| Crystal | Symmetry | Case | Functional | Result |
|---|---|---|---|---|
| Zn4InGaO7 | P63/mmc, #194 | +2.4% biaxial strain in the (0001) plane, other dimensions held | DFT (r2SCAN) | E(ε) − E(0) 14.95 meV/atom; average of the two in-plane principal stresses (tension taken as positive) 8.007 GPa |
| ordered Mg0.4Zn0.6S | R3m, #160 | +3.38% shear strain between [1-100] and [11-20] | hybrid DFT (HSE06) | mean nearest-neighbour (NN) spacing 2.371 Å; shortest Mg–neighbor distance in the first coordination shell 2.409 Å; first-shell Mg bond distance (max.) 2.455 Å |
| Cs2SnCl4I2 | I4/mmm, #139 | - | hybrid DFT (HSE06) | mean atomic volume 38.5 Å3/atom |
| Sb2S2Se | R-3m, #166 | - | rev-vdW-DF2 | C13 20.85 GPa; C33 39.38 GPa; C44 24.34 GPa; ν (Hill average) 0.237 |